formula & symmetry & theory & result \\
\hline
Pb2SnZnS4 & Pm, monoclinic & PBEsol & lowest zone-center optical phonon frequency (negative if imaginary) 18.41 1/cm; direction-averaged optical dielectric constant 8.712; static refractive index n(0) averaged over directions 2.952 \\
Sc2O2S & P-3m1 & r2SCAN & lowest zone-center optical phonon frequency (negative if imaginary) 197.1 1/cm \\